Calculated properties

Q: What does hybrid DFT (HSE06) give for electrons in B2C2Ho (P4/mbm)?
A: The absolute Seebeck coefficient S(T = 600 K) at doping level N = 1e+18 cm⁻³ is -9 uV/K, the absolute Seebeck coefficient S(T = 600 K) at doping level N = 1e+19 cm⁻³ is -9 uV/K, the absolute Seebeck coefficient S(T = 600 K) at doping level N = 1e+20 cm⁻³ is -9 uV/K and the absolute Seebeck coefficient S(T = 600 K) at doping level N = 1e+21 cm⁻³ is -8 uV/K.

Task: estimate the HSE06 with spin–orbit coupling result for holes in Cu3KTe2 (C2/m).
Answer: absolute Seebeck coefficient S(T = 600 K) at doping level N = 1e+18 cm⁻³ 587 uV/K, absolute Seebeck coefficient S(T = 600 K) at doping level N = 1e+19 cm⁻³ 389 uV/K, absolute Seebeck coefficient S(T = 600 K) at doping level N = 1e+20 cm⁻³ 194 uV/K and absolute Seebeck coefficient S(T = 600 K) at doping level N = 1e+21 cm⁻³ 43 uV/K

Task: estimate the HSE06 with spin–orbit coupling result for holes in CuO8P3 (C2/m) (remark: The holes are so heavy that they may hop rather than move in bands, which the calculation assumes).
Answer: absolute Seebeck coefficient S(T = 600 K) at doping level N = 1e+18 cm⁻³ 819 uV/K, absolute Seebeck coefficient S(T = 600 K) at doping level N = 1e+19 cm⁻³ 621 uV/K, absolute Seebeck coefficient S(T = 600 K) at doping level N = 1e+20 cm⁻³ 422 uV/K and absolute Seebeck coefficient S(T = 600 K) at doping level N = 1e+21 cm⁻³ 219 uV/K

Q: What does r2SCAN with spin–orbit coupling give for electrons in MgNi2Sb2Ti (I-42d) (remark: The undoped crystal's own electrons and holes change the coefficient by 10 μV/K or more up to 10¹⁹ per cm³ at 600 K and up to 10²⁰ at 900 K, and the second set's often at heavier doping and lower temperature too. Those values, of which some even have their sign reversed, hang on the gap, and on giving electrons and holes the same relaxation time. HSE06 gives these bands a gap of 0.54 eV)?
A: The absolute Seebeck coefficient S(T = 600 K) at doping level N = 1e+18 cm⁻³ is -49 uV/K, the absolute Seebeck coefficient S(T = 600 K) at doping level N = 1e+19 cm⁻³ is -419 uV/K, the absolute Seebeck coefficient S(T = 600 K) at doping level N = 1e+20 cm⁻³ is -295 uV/K and the absolute Seebeck coefficient S(T = 600 K) at doping level N = 1e+21 cm⁻³ is -127 uV/K.